Formula & Space group & System & Functional & Energy relative to the unstrained cell [meV/atom] & Mean in-plane stress, positive in tension [GPa] \\
\hline
HfPt3S8 & P-3m1 & +1.5% biaxial strain in the (0001) plane & r2SCAN+D3(BJ) & 5.744 & 3.135 \\